First-principles data

Calculations on LaLuAl2O6 in P4/mmm (at 5 GPa) with DFT (r2SCAN) (remark: doubtful) yield a directional harmonic mean hole mass ⟨1/m_h*⟩⁻¹ of 0.862 mₑ.

With MS2, we obtain for BiSbO3 in R-3, no. 148 a directional harmonic mean hole mass ⟨1/m_h*⟩⁻¹ of 1.290 mₑ.

Calculations on tetragonal BaTiO3 in P4mm (-1.5% biaxial strain in the (100) plane) with DFT (LDA) yield a directional harmonic mean hole mass ⟨1/m_h*⟩⁻¹ of 1.078 mₑ, an E(ε) − E(0) of 5.919 meV/atom and a half-trace of the in-plane stress tensor (compression negative) of -5.477 GPa.

Calculations on paraelectric SbSI with r2SCAN+rVV10 (remark: doubtful) yield a directional harmonic mean hole mass ⟨1/m_h*⟩⁻¹ of 0.608 mₑ.